First-principles data

Zr3S2Se2Te2 (space group P-3m1), P-3m1 order with 0% unlike pairs / PET-OMAD-S (machine-learned potential) (remark: doubtful: it includes the strain energy of another functional's geometry) / configurational energy relative to the ordered P3m1 structure containing 33% unlike pairs -4.539 meV/atom
La2FeCoO6 (space group R-3) / DFT-HSE06 / theoretical energy gap 2.96 eV
In4Al2P5As (space group P3m1) / DFT-r2SCAN / cell volume per atom 24.3 Å3/atom
Ni₁₂MgSi₃ (space group No. 123) / PBEsol+SOC / D(E) averaged from about 0.4 eV below to about 0.4 eV above EF 0.872 states/eV per atom / highest spin magnetic moment among all atomic sites 0.196 μ_B / largest orbital moment magnitude on any atom 0.011 μ_B